DFT results

Ca3Zn9In2 in Immm by r2SCAN → elastic constant C44 38.5 GPa, elastic constant C55 26.7 GPa, elastic constant C66 40.3 GPa
TaNb4Sb4 in I4/m by r2SCAN → ρ × λ (worst axis) 33.4 ×10⁻¹⁶ Ω m²